Computed values

According to r2SCAN, intrinsic part, bands filled at 300 K, zinc-blende GaBi (F-43m) has a spin Hall conductivity in r2SCAN of 14 ħ/e S/cm and a spin Hall conductivity in r2SCAN with the spin along its own flow of 0 ħ/e S/cm. According to r2SCAN+U, O3VYb (P-1, no. 2) has a magnetic moment of 0.20 μB per atom. At the r2SCAN+rVV10 level, the (0001) surface of Bi4Te3S3 (R3m) shows a surface energy of 0.16 J/m². At the r2SCAN+D4 level, a (001)-oriented AsS3Sc surface (P2_1/m, no. 11) shows an ionization energy of 6.23 eV. According to r2SCAN+rVV10, NZr4 (Cmce, no. 64) has a density of 6.49 g/cm³, an energy above competing phases of 2 meV/atom, a cohesive energy of 6.58 eV/atom and a states at Fermi level of 0.56 per eV per atom. At the r2SCAN level, KNdPdO3 (C2/m) shows a lattice thermal conductivity along a at 300 K by the Boltzmann equation in r2SCAN of 5.73 W/(m K), a lattice thermal conductivity along b at 300 K by the Boltzmann equation in r2SCAN of 5.49 W/(m K), a lattice thermal conductivity along c at 300 K by the Boltzmann equation in r2SCAN of 1.69 W/(m K), a free path beyond which half of the heat is carried at 300 K by the Boltzmann equation in r2SCAN of 36.3 nm, a mean lattice thermal conductivity with one isotope of each element at 300 K by the Boltzmann equation in r2SCAN of 4.29 W/(m K) and a share of the heat-carrying phonons' scattering that is by four-phonon collisions at 300 K by the Boltzmann equation in r2SCAN of 7.8 %. At the HSE06 level, Mg3S2Se (Cc, no. 9) shows a theoretical least direct gap of 4.07 eV, a density of 2.51 g/cm³ and an energy above competing phases of 21 meV/atom. According to r2SCAN, C3GaTi4 (P6_3/mmc, no. 194) (element: C) has a mean screening shift of C 1s of -1.27 eV. At the isotropic Eliashberg theory in r2SCAN level, Sr2Cu2In (Immm) shows a superconducting temperature by isotropic Eliashberg theory of 0.0 K. At the r2SCAN level, LiLuSTe (P3m1, no. 156) shows a lattice thermal conductivity along a at 300 K by the Boltzmann equation in r2SCAN of 11.73 W/(m K), a lattice thermal conductivity along b at 300 K by the Boltzmann equation in r2SCAN of 11.73 W/(m K), a lattice thermal conductivity along c at 300 K by the Boltzmann equation in r2SCAN of 3.59 W/(m K), a free path beyond which half of the heat is carried at 300 K by the Boltzmann equation in r2SCAN of 62.9 nm, a mean lattice thermal conductivity with one isotope of each element at 300 K by the Boltzmann equation in r2SCAN of 9.17 W/(m K) and a share of the heat-carrying phonons' scattering that is by four-phonon collisions at 300 K by the Boltzmann equation in r2SCAN of 14.6 %. At the r2SCAN level, double perovskite MgO6OsSr2 shows a largest atomic moment of 0.91 μB, a magnetisation of 0.19 T, a size of the spin polarisation at Fermi level of 100 % and a lead of parallel spins over the best other order of 33 meV per magnetic atom. At the G0W0 from r2SCAN level, Bi2Ge2Zr5 (Cmce, no. 64) shows a lifetime of electrons at 2 eV by G0W0 of 5.7 fs, an inelastic mean free path of electrons at 2 eV by G0W0 of 1.46 nm, an inelastic mean free path of electrons at 5 eV by G0W0 of 0.4 nm, a lifetime of holes at 2 eV by G0W0 of 7.1 fs and an inelastic mean free path of holes at 2 eV by G0W0 of 1.3 nm.